Computed values

formula & symmetry & theory & remark & E_f [eV atom⁻¹] \\
\hline
W₅TiAl₂ intermetallic & P-4m2 & r2SCAN meta-GGA & - & -0.14 \\
ScInZr2B4 & Cmmm & r2SCAN meta-GGA & - & 0.10 \\
RhAsSe & P2₁3 & TM & - & -0.59 \\
rubidium calcium tantalum oxide (RbCa₂TaO₅) & Immm & SevenNet-l3i5 (machine-learned potential) & - & -2.78 \\
strontium magnesium lead telluride (Sr₂MgPbTe₄) & P2/m & r²SCAN+rVV10 & doubtful: it includes the strain energy of another functional's geometry & -1.34 \\
Ta₂NbIrNi₂ intermetallic & I4mm & DFT (PBEsol) & - & -0.29 \\
InAsS₄ & I-4 & PET-OMAD-S+D3(BJ) (machine-learned potential) & doubtful: it relaxed to a cell whose proportions differ from the given one's by over 8% & -0.28 \\
ZrZnSn2 & P4/mmm & optB88-vdW & - & -0.17 \\
LiPbAs & P4/nmm & mBEEF & - & -0.39 \\
barium tungsten sulfide (BaWS₄) & I4₁/amd & DFT (PBEsol) & - & -1.05 \\
RbLiMgSe2 & I-4m2 & r2SCAN meta-GGA & - & -1.51 \\
PdPtZn₁₀ intermetallic & C2/m & PET-OMAD-S (machine-learned potential) & - & -0.26 \\
Sr4BrCl3I4 & P1 & DFT-LDA & doubtful: it includes the strain energy of another functional's geometry & -2.46 \\
MgGa₂S₂Te₂ & C2 & HSE06 hybrid DFT & - & -0.78 \\
sodium copper oxide (NaCu₃O₂) & P-3m1 & r2SCAN meta-GGA & doubtful: two programs disagree under PBEsol & -0.66 \\
Al2CTe & I-42d & DFT-LDA & - & -0.19 \\